Computed values

| formula | symmetry | system | theory | remark | result |
|---|---|---|---|---|---|
| 4H-silicon carbide | No. 186 | silicon-site zinc, substitution at the 2b Wyckoff site, 4-fold coordinated by carbon, mean distance 1.89 Å, chemical potentials set to those of the pure elements | HSE06 | not checked against measurements | formation energy for E_F in the middle of the band gap 3.95 eV; stable charge state q at midgap E_F -2 e; formation energy at the VBM for charge state +1 4.87 eV; formation energy at the VBM for charge state 0 5.11 eV; formation energy at the VBM for charge state -1 5.85 eV; formation energy at the VBM for charge state -2 7.09 eV |
| zinc blende GaN with Ti on 12.5% of the cation sites and compensating vacancies on 4.17% of the cation sites | - | stress-free, one quasi-random Ga40Ti6N48 cell | LDA | not checked against measurements | ΔE relative to wurtzite 34.5 meV per formula unit |
| gaseous NiI | - | name: nickel monoiodide | B2GP-PLYP-D3(BJ)//ωB97X-D3(BJ) | not checked against measurements; the double hybrid and the other functionals disagree; a ground state's spin is unsure; an electronic state is unsure | EA_adiab 0.50 eV |
| aqueous reaction in which ethaneperoxoic acid oxidizes SiHF2-H at its Si–H bond | - | with 3 extra water molecules treated explicitly, 1 mol L⁻¹ etchant, oxidation via a multistep mechanism | ωB97M-V/C-PCM//B3LYP-D4 | this method missed its lab check; the change with temperature is unreliable | lg(k/s⁻¹) per bond from Eyring theory at 80 °C and c(etchant) = 1 mol/L -1.7 |
| CH3CH2O(a) → CH3CHO(a) + H(a) on the Mo(110) facet | - | - | r2SCAN+rVV10//rev-vdW-DF2 | not checked against measurements | reaction energy with each species adsorbed separately -0.21 eV |
| CH3N(C)CH(O)CHN(C)CH3 adsorbed on the Co(0001) surface | - | - | rev-vdW-DF2 | - | closest C(ads)–Co(surf) contact 1.82 Å; closest N(ads)–Co(surf) contact 2.12 Å; closest O(ads)–Co(surf) contact 1.89 Å; d_max(C-N) within the adsorbate 1.50 Å; internal C-C bond length of the adsorbate 1.53 Å; carbon–oxygen bond length in the adsorbate 1.38 Å |
| OH on Se's site in free-standing monolayer 1T-PtSe2 | - | - | dielectric-dependent range-separated hybrid r2SCAN | - | upper end of the range of stable charges 1 e; minimum stable charge state -1 e |
| aqueous cleavage of the Si-B bond of Si(OH)3-BH3⁻ (a cluster model of boron-doped silicon) by HF | - | direct reaction in 1 M etchant without forming an adduct, 3 extra explicit solvent waters | PBE0-D3(BJ)/SMD//B3LYP-D4 | this method missed its lab check | effective activation Gibbs energy at 25 °C (maximum rise above the lowest preceding minimum, reactants included) 68.6 kJ/mol; lg(k/s⁻¹) per bond from Eyring theory at 25 °C and c(etchant) = 1 mol/L 0.8 |
| a-In–Ga–Zn–O with cation ratio In:Ga:Zn = 1:1:4 | - | Ga atom (with a share of the trapped electrons; neighbours O at 1.86, 1.89 and 1.90 Å; nearest metal Zn at 2.66 Å; 1.41 Å from the defect) at an O vacancy (charge 0; the missing O was bonded to 2 Ga and 1 Zn; nearest metals Ga at 1.4 Å, Ga at 1.6 Å, Zn at 1.7 Å, Ga at 3.1 Å and Ga at 3.5 Å) | HSE06 on r2SCAN geometries | such values missed their lab check; a learned potential made the glass | C_Q(⁷¹Ga) 11.4 MHz; asymmetry parameter η of the electric field gradient tensor 0.44 |
| monoclinic (P21/c) ZrO2 with Lu on 12.5% of the cation sites and Nb on 12.5% of the cation sites | - | stress-free, one quasi-random Zr24Lu4Nb4O64 cell | PBEsol | not checked against measurements | relative energy with respect to the ferroelectric Pca2_1 phase -41.8 meV per formula unit |
| methyl-functionalized amorphous SiO2 representing SiOCH (Si-CH3 density 2.8 nm⁻², OH density 1.4 nm⁻²) after the surface reaction O-H* + MoO2Br2 → O-MoO2Br* + HBr | - | H2 adsorbed, cell footprint 1.45 nm² | r2SCAN+rVV10 | not checked against measurements; one patch of a glass that a learned potential made; the slab may have a lower form | energy change on adsorption of the intact molecule (negative if bound) -0.04 eV |
| the reaction SiHBr3* → SiHBr2* + Br* on Si-terminated NbSi2(10-12) | - | - | r2SCAN+rVV10//rev-vdW-DF2 | the same calculation in rev-vdW-DF2 missed its lab check; a lower path, on which other bonds change too, may exist; further bonds break past the saddle | transition-state energy relative to the adsorbed reactant 0.31 eV; E_TS − E(gas-phase reactant) -0.16 eV |
| the gas-phase dissociation MnO2F → MnOF + O | - | - | B2GP-PLYP-D3(BJ)//ωB97X-D3(BJ) | not checked against measurements; a ground state's spin is unsure; spin-contaminated | bond dissociation energy (BDE) at 0 K 3.98 eV |
| gaseous GaH(NH2)⁺ | - | singlet, cation of: amidohydridogallium | ωB97X-D3(BJ) | - | gallium–hydrogen distance (centre to ligand) 1.507 Å; gallium–nitrogen distance 1.740 Å; H-Ga-N bond angle 180 deg |
| monoclinic Al7BN8 | No. 8 | nitrogen-site sulfur, ordered alloy, Wyckoff position 2a, neighbors: 1 B + 3 Al, mean distance 1.83 Å | HSE06 | this charge state isn't settled | r_min(S–B), charge state q = +1 2.01 Å; off-centre displacement of the S atom at charge +1 0.05 Å; r_min(S–B), charge state q = -1 1.98 Å; off-centre displacement of the S atom at charge -1 0.02 Å |
| amorphous In-Zn oxide (In:Zn = 1:2) | - | O atom (bonded to 3 In and 2 Zn; 3.43 Å from the defect) at an O vacancy (charge 0; the missing O was bonded to 2 In and 2 Zn; nearest metals In at 1.5 Å, Zn at 1.9 Å, In at 2.6 Å, Zn at 3.0 Å and Zn at 3.0 Å) | r2SCAN | such values missed their lab check; a learned potential made the glass | C_Q (e²qQ/h) of ¹⁷O -1.51 MHz; asymmetry parameter η of the electric field gradient tensor 0.48 |
| slab model of the cubic HfO2 (110) surface (Fm-3m, free-standing, 7 cation layers) | - | bare surfaces, constrained to its original symmetry | HSE06 on r2SCAN+rVV10 geometries | this method missed its lab check; keeps its phase only while its symmetry is held; the k-mesh can miss a band edge | mean bulk-based ionization potential (IP) of the top and bottom surfaces 6.22 eV |
| a-In–Ga–Zn–O with cation ratio In:Ga:Zn = 5:1:3 | - | O atom (bonded to 2 In, 1 Ga and 1 Zn; 3.04 Å from the defect) at an O vacancy (charge 0; the missing O was bonded to 2 In and 1 Zn; nearest metals In at 1.4 Å, In at 2.1 Å, Zn at 2.2 Å, In at 3.2 Å and Zn at 3.3 Å) | r2SCAN | such values missed their lab check; a learned potential made the glass | C_Q (e²qQ/h) of ¹⁷O 2.01 MHz; asymmetry parameter η of the electric field gradient tensor 0.77 |
| P substituting for Ru at the Σ3 (111)[1-10] symmetric tilt grain boundary in CsCl-type RuAl | - | 1.62 solute atoms per nm² | r2SCAN + Landauer transport | this method missed its lab check on pure metals' clean boundaries; may not be converged | excess specific resistance relative to the clean boundary 0.41 fΩ m²; ASR (area-specific resistance) 1.92 fΩ m²; electron reflection coefficient R (mean) 72.7 %; Landauer G/A 0.3792 ×10¹⁵ S/m² |
| Cu3Au-type ZrIr3 | - | single-crystalline, specularity parameter p = 0, average over crystal orientations | r2SCAN + SOC + a Boltzmann size-effect model | not checked against measurements; its bulk resistivity comes from a calculation that missed its lab check | film resistivity ρ at t = 5 nm, T = 295 K 20.6 μΩ·cm; film resistivity ρ at t = 10 nm, T = 295 K 16.3 μΩ·cm; film resistivity ρ at t = 20 nm, T = 295 K 13.9 μΩ·cm; film resistivity ρ at t = 50 nm, T = 295 K 12.5 μΩ·cm |
| hexagonal tantalum nitride | No. 187 | interstitial helium, p(He) = 1 bar, compound formation neglected | r2SCAN | not checked against measurements | log₁₀ c_eq (dissolved He atoms per host atom, T = 100 °C) -77.8; log₁₀ c_eq (dissolved He atoms per host atom, T = 400 °C) -46.2; log₁₀ c_eq (dissolved He atoms per host atom, T = 800 °C) -31.7 |
| amorphous In-Ga-O with In:Ga = 2:1 | - | In atom (neighbours O at 2.10, 2.11, 2.11, 2.14 and 2.21 Å; nearest metal Ga at 3.06 Å; 2.36 Å from the defect) at an O vacancy (charge +1; the missing O was bonded to 4 In; nearest metals In at 2.1 Å, In at 2.2 Å, In at 2.4 Å, In at 2.5 Å and Ga at 3.4 Å) | r2SCAN | not checked against measurements; a learned potential made the glass; it may ionize in a larger cell; this method's Ga and In couplings were 30 to 70% too small in two measured radicals; the isotropic part lacks core polarization; this form is never the stable one in HSE06 | Fermi contact term for ¹¹⁵In 413 MHz; ¹¹⁵In hyperfine interaction along the principal axis of weakest coupling 403 MHz; middle eigenvalue of the In-115 hyperfine matrix (ordered by magnitude) 405 MHz; strongest principal hyperfine coupling to the indium-115 nucleus 432 MHz |
| tetragonal titanium aluminide | No. 123 | freestanding 0.92-nm-thick (111)-oriented thin film, 4-atomic-layer film at 300 K, current flow parallel to [1-10], indexed in the four-atom cell setting | PBEsol on rescaled r2SCAN geometries | not checked against measurements; functionals differ widely on its moments | ballistic conductance per unit width 8.00 G₀/nm; ballistic electrical conductance divided by cross-section area 0.674 ×10¹⁵ S/m²; ballistic conductance per unit area relative to bulk 0.760; bulk-normalized conductivity (CRTA, same τ as bulk) 0.474; G↑/(G↑ + G↓) in the ballistic limit (↑ = majority spin) 42 % |
| glassy In2O3 | - | In atom (bonded to 6 O at 2.14 to 2.32 Å), quenched structure 2, no defects | r2SCAN with semicore states | such values missed their lab check, which had only other elements; a learned potential made the glass; the sign means little, as η is near 1 | C_Q(¹¹⁵In) -130 MHz |